DFT results

## InGaZnO₄ quenched into the amorphous state at 270 K ps⁻¹, Zn atom (bonded to 6 O; 3.65 Å from the defect) at interstitial H (charge -1; as H on metal; nearest metals Zn at 1.7 Å, In at 1.9 Å, Zn at 2.6 Å, Ga at 2.8 Å and Ga at 3.0 Å)
r2SCAN meta-GGA results
remark: not checked against measurements; a learned potential made the glass; usually not the lowest form at this charge; without the cell's charged background, about 0.2 eV higher per unit of positive charge; with the core hole its sign may differ
initial-state Zn 1s core-level binding energy shift relative to the Zn average in the defect-free film: -0.25 eV
Zn 1s binding energy shift in the initial-state approximation, relative to the same atom without the defect: -0.07 eV

## non-crystalline In–Ga–Zn oxide with [In]:[Ga]:[Zn] = 1:3:6, Zn atom (bonded to 4 O; 3.62 Å from the defect) at interstitial H (charge -1; as H on metal; nearest metals Ga at 1.6 Å, Zn at 2.1 Å, In at 2.7 Å, Zn at 3.2 Å and Ga at 3.3 Å)
r2SCAN meta-GGA results
remark: not checked against measurements; a learned potential made the glass; usually not the lowest form at this charge; includes a lasting rearrangement of the glass; without the cell's charged background, about 0.2 eV higher per unit of positive charge; with the core hole its sign may differ
initial-state Zn 1s core-level binding energy shift relative to the Zn average in the defect-free film: 0.39 eV
Zn 1s binding energy shift in the initial-state approximation, relative to the same atom without the defect: 0.02 eV

## amorphous Ga-Zn mixed oxide with a molar Ga-to-Zn ratio of 2:1, Zn atom (neighbours O at 1.91, 1.92, 2.01 and 2.04 Å; nearest metal Zn at 2.73 Å; 3.79 Å from the defect) at interstitial H (charge +1; as a hydroxyl; nearest metals Ga at 2.4 Å, Ga at 2.5 Å, Zn at 2.8 Å, Zn at 2.9 Å and Zn at 3.3 Å)
r2SCAN meta-GGA results
remark: not checked against measurements; a learned potential made the glass; includes a lasting rearrangement of the glass; without the cell's charged background, about 0.2 eV higher per unit of positive charge; with the core hole its sign may differ
initial-state Zn 1s core-level binding energy shift relative to the Zn average in the defect-free film: -0.03 eV
Zn 1s binding energy shift in the initial-state approximation, relative to the same atom without the defect: 0.40 eV

## amorphous In-Ga-Zn oxide (In:Ga:Zn = 1:1:2), Zn atom (with a share of the trapped electrons; neighbours O at 1.96, 2.01 and 2.10 Å; nearest metal In at 2.75 Å; 1.94 Å from the defect) at an O vacancy holding one H (charge -1; as H on metal; the missing O was bonded to 2 In and 2 Zn; nearest metals In at 1.7 Å, Zn at 1.9 Å, Zn at 2.0 Å, Zn at 2.6 Å and Zn at 3.3 Å)
r2SCAN meta-GGA results
remark: not checked against measurements; a learned potential made the glass; it may ionize in a larger cell; metals trap two of the electrons, and in HSE06 such forms are almost never as stable as charge +1; includes a lasting rearrangement of the glass; without the cell's charged background, about 0.2 eV higher per unit of positive charge; with the core hole its sign may differ
initial-state Zn 1s core-level binding energy shift relative to the Zn average in the defect-free film: 0.66 eV
Zn 1s binding energy shift in the initial-state approximation, relative to the same atom without the defect: 0.50 eV

## non-crystalline In–Ga–Zn oxide with [In]:[Ga]:[Zn] = 1:1:4, Zn atom (bonded to 4 O; 3.16 Å from the defect) at interstitial H (charge -1; as a hydroxyl; nearest metals Ga at 2.5 Å, Zn at 2.6 Å, Zn at 2.6 Å, In at 2.6 Å and Zn at 2.7 Å)
r2SCAN meta-GGA results
remark: not checked against measurements; a learned potential made the glass; it may ionize in a larger cell; metals trap two of the electrons, and in HSE06 such forms are almost never as stable as charge +1; without the cell's charged background, about 0.2 eV higher per unit of positive charge; with the core hole its sign may differ
initial-state Zn 1s core-level binding energy shift relative to the Zn average in the defect-free film: -0.37 eV
Zn 1s binding energy shift in the initial-state approximation, relative to the same atom without the defect: 0.15 eV

## amorphous In-Zn mixed oxide with a molar In-to-Zn ratio of 1:1, Zn atom (neighbours O at 2.04, 2.06, 2.17 and 2.21 Å; H at 1.65 Å; nearest metal Zn at 2.96 Å; 1.65 Å from the defect) at interstitial H (charge -1; as H on metal; nearest metals Zn at 1.7 Å, Zn at 1.8 Å, In at 2.8 Å, Zn at 2.9 Å and Zn at 3.1 Å)
r2SCAN meta-GGA results
remark: not checked against measurements; a learned potential made the glass; usually not the lowest form at this charge; without the cell's charged background, about 0.2 eV higher per unit of positive charge; with the core hole its sign may differ
initial-state Zn 1s core-level binding energy shift relative to the Zn average in the defect-free film: 0.25 eV
Zn 1s binding energy shift in the initial-state approximation, relative to the same atom without the defect: -0.60 eV

## non-crystalline In–Ga–Zn oxide with [In]:[Ga]:[Zn] = 5:1:6, Zn atom (bonded to 4 O; 3.68 Å from the defect) at an O vacancy (charge +2; the missing O was bonded to 4 In; nearest metals In at 1.8 Å, In at 2.2 Å, In at 2.2 Å, In at 2.8 Å and In at 3.6 Å)
r2SCAN meta-GGA results
remark: not checked against measurements; a learned potential made the glass; includes a lasting rearrangement of the glass; without the cell's charged background, about 0.2 eV higher per unit of positive charge; with the core hole its sign may differ
initial-state Zn 1s core-level binding energy shift relative to the Zn average in the defect-free film: 0.25 eV
Zn 1s binding energy shift in the initial-state approximation, relative to the same atom without the defect: 0.11 eV

## amorphous In-Zn mixed oxide with a molar In-to-Zn ratio of 1:3, Zn atom (bonded to 5 O; to 3 O without the defect; 3.49 Å from the defect) at interstitial H (charge -1; as H on metal; nearest metals Zn at 1.7 Å, Zn at 1.7 Å, In at 2.6 Å, Zn at 2.8 Å and Zn at 3.0 Å)
r2SCAN meta-GGA results
remark: not checked against measurements; a learned potential made the glass; usually not the lowest form at this charge; includes a lasting rearrangement of the glass; without the cell's charged background, about 0.2 eV higher per unit of positive charge; with the core hole its sign may differ
initial-state Zn 1s core-level binding energy shift relative to the Zn average in the defect-free film: -0.07 eV
Zn 1s binding energy shift in the initial-state approximation, relative to the same atom without the defect: -0.49 eV

## amorphous Ga-Zn mixed oxide with a molar Ga-to-Zn ratio of 1:1, Zn atom (bonded to 4 O; 3.55 Å from the defect) at an O vacancy (charge +2; the missing O was bonded to 1 Ga and 3 Zn; nearest metals Ga at 2.1 Å, Zn at 2.2 Å, Zn at 2.2 Å, Zn at 2.2 Å and Ga at 3.0 Å)
r2SCAN meta-GGA results
remark: not checked against measurements; a learned potential made the glass; includes a lasting rearrangement of the glass; without the cell's charged background, about 0.2 eV higher per unit of positive charge; with the core hole its sign may differ
initial-state Zn 1s core-level binding energy shift relative to the Zn average in the defect-free film: 0.34 eV
Zn 1s binding energy shift in the initial-state approximation, relative to the same atom without the defect: -0.08 eV

## non-crystalline In–Ga–Zn oxide with [In]:[Ga]:[Zn] = 3:1:2, Zn atom (bonded to 4 O; 3.70 Å from the defect) at interstitial H (charge -1; as H on metal; nearest metals Zn at 1.8 Å, In at 1.9 Å, In at 2.8 Å, Zn at 3.1 Å and Ga at 3.3 Å)
r2SCAN meta-GGA results
remark: not checked against measurements; a learned potential made the glass; usually not the lowest form at this charge; without the cell's charged background, about 0.2 eV higher per unit of positive charge; with the core hole its sign may differ
initial-state Zn 1s core-level binding energy shift relative to the Zn average in the defect-free film: 0.06 eV
Zn 1s binding energy shift in the initial-state approximation, relative to the same atom without the defect: -0.17 eV

## non-crystalline In–Ga–Zn oxide with [In]:[Ga]:[Zn] = 1:3:2, Zn atom (bonded to 4 O; 3.98 Å from the defect) at interstitial H (charge -1; as H on metal; nearest metals Ga at 1.5 Å, Zn at 2.6 Å, Ga at 3.0 Å, Ga at 3.0 Å and Ga at 3.1 Å)
r2SCAN meta-GGA results
remark: not checked against measurements; a learned potential made the glass; usually not the lowest form at this charge; without the cell's charged background, about 0.2 eV higher per unit of positive charge; with the core hole its sign may differ
initial-state Zn 1s core-level binding energy shift relative to the Zn average in the defect-free film: -0.30 eV
Zn 1s binding energy shift in the initial-state approximation, relative to the same atom without the defect: -0.07 eV